Simulation summary

## diamond cubic Si (Fd-3m), Au on Si's site next to Se on Si's site, in its lowest form at each charge
DFT-r2SCAN results
remark: one charge would lose its carrier to a band
trap level E_t − E_v (0/-1): 0.77 eV
d(E_T − E_V)/dp, 0/-1 level: -3 meV/GPa
pressure coefficient of the (0/-1) transition level relative to the conduction band, as depth below the CBM: -15 meV/GPa